{"formula": "gas-phase dissociative ionization e⁻ + GaMe(NEt2) → GaMe + NEt2⁺ (rearranged) + 2 e⁻", "xc": "PBE0-D3(BJ)//ωB97X-D3(BJ)", "remark": "not checked against measurements", "thermochemical reaction threshold ΔE(0 K) [eV]": 6.67}
{"formula": "gas-phase dissociative ionization e⁻ + InH2(OEt) → InH2⁺ + OEt + 2 e⁻", "xc": "ωB97M-V//ωB97X-D3(BJ)", "remark": "not checked against measurements; a structure keeps a stray imaginary mode", "thermochemical reaction threshold ΔE(0 K) [eV]": 9.94}
{"formula": "gas-phase DEA channel MnI(CO)4 + e⁻ → MnI(CO)3⁻ + CO", "xc": "ωB97M-V//ωB97X-D3(BJ)", "remark": "not checked against measurements; the double hybrid and the other functionals disagree", "thermochemical reaction threshold ΔE(0 K) [eV]": -1.01}
{"formula": "gas-phase ion-pair formation e⁻ + GaH(OEt) → Ga(OEt)⁺ + H⁻ + e⁻", "xc": "ωB97M-V//ωB97X-D3(BJ)", "remark": "not checked against measurements", "thermochemical reaction threshold ΔE(0 K) [eV]": 9.03}